- InGaZnO4 in the amorphous state, O atom (neighbours Ga at 1.93 Å (which has 4 O), Zn at 1.94 Å (4 O), Ga at 2.16 Å (4 O), In at 2.17 Å (5 O); 2.1 Å from the defect) at an O vacancy (charge +1; the missing O was bonded to 1 Ga and 2 Zn; nearest metals Zn at 1.8 Å, Ga at 1.8 Å, Zn at 2.3 Å, Zn at 2.6 Å and Zn at 3.2 Å): LAK on r2SCAN geometries (remark: not checked against measurements; a learned potential made the glass; it may ionize in a larger cell; this form is never the stable one in HSE06) isotropic hyperfine interaction constant of the ¹⁷O nucleus -64.3 MHz, smallest-magnitude principal value of the ¹⁷O hyperfine tensor -55.0 MHz, ¹⁷O hyperfine principal value (intermediate in magnitude) -55.2 MHz, principal value of A(¹⁷O) with the largest magnitude -82.7 MHz